Computed values

uncovered (111) face of aluminum, surface Al atom (bonded to 9 Al, and to Ge of the adsorbate; 0.2 Å above the adsorbate-free surface's top heavy atom) beside the adsorbed product of the step GeH4 → GeH3* + H*, adsorbed at an areal density of 0.91/nm²
functional: RPBE ΔSCF on r2SCAN+rVV10 geometries
remark: its lab check passed, but had no case like this; the product may have lower forms
Al 2p3/2 BE (vs. E$_F$, one-point calibration to experiment): 72.76 eV
Al 2p3/2 binding energy shift relative to the substrate peak: 0.12 eV

bare AlN(10-10), surface Al atom (bonded to 3 N, and to Cl of the adsorbate; 0.1 Å above the adsorbate-free surface's top heavy atom; one of 5 alike) beside reacted TaCl5 (split into Cl4Ta (on Al and N) and Cl (on Al)), coverage 1.08 per nm²
functional: HSE06 ΔSCF on r2SCAN+rVV10 geometries
remark: its lab check passed, but had no case like this; its calibration, in a metal, may not carry over; other products may be lower
Al 2p3/2 BE (vs. E$_{vac}$ of the adsorbate-free surface, one-point calibration to experiment): 78.53 eV

hydroxylated α-Al$_2$O$_3$(0001) slab carrying 15.3 bridging OH groups per square nanometer of surface, surface Al atom (bonded to 6 O, and to Al of the adsorbate; 3.1 Å below the adsorbate-free surface's top heavy atom) beside the adsorbed product of the step O-H* + (O)2AlEt* → (O)3Al* + C2H6 (earlier: AlEt3 monomer binds at O-H and loses Et as C2H6, then the grafted group loses Et as C2H6 to another O-H), adsorbed at an areal density of 0.73/nm²
functional: HSE06 ΔSCF on r2SCAN+rVV10 geometries
remark: its lab check passed, but had no case like this; its calibration, in a metal, may not carry over; the product may have lower forms
Al 2p3/2 BE (vs. E$_{vac}$ of the adsorbate-free surface, one-point calibration to experiment): 77.52 eV

hydroxylated α-quartz SiO$_2$(10$\bar{1}$0) with 7.6 vicinal silanol groups per nm², Al atom (bonded to 3 Cl, and to O of the surface) of intact adsorbed AlCl3, adsorbed at an areal density of 0.76/nm²
functional: r2SCAN ΔSCF on r2SCAN+rVV10 geometries
remark: its lab check passed, but had no case like this; its calibration, in a metal, may not carry over
Al 2p3/2 BE (vs. E$_{vac}$ of the adsorbate-free surface, one-point calibration to experiment): 81.01 eV